Computed values

SnZrBa<sub>2</sub>O<sub>6</sub> (P4/mmm) (uniaxially strained by +1% along [100]) was studied in r²SCAN, where its ΔE vs. the undeformed cell equals 1.046 meV atom⁻¹ and its uniaxial normal stress (compression negative) equals 2.533 GPa.
Within CHGNet 0.3.0 (machine-learned potential), zinc blende BP (uniaxial ε_[110] = -3%, ε<sub>⊥</sub> = 0) is found to have a ΔE vs. the undeformed cell of 6.587 meV atom⁻¹ and a uniaxial normal stress (compression negative) of -5.950 GPa.